Calculated properties

compound	symmetry	system	method	remark	ionisation energy [eV]
CuPt-ordered In0.5Al0.5P	R3m, no. 160	(11-20) slab, 4.0 Å thick film	PBE	-	5.96
wurtzite BeSe	-	(11-20) slab, 14.6 Å thick film	HSE03	-	6.42
GeSb2S2Te2	R3m	sheet, 1 layer	HSE06	doubtful	4.55
3C-CSi	F-43m, no. 216	(110) slab, 4.6 Å thick hydrogen-passivated film	PBE+D3(BJ)	-	5.24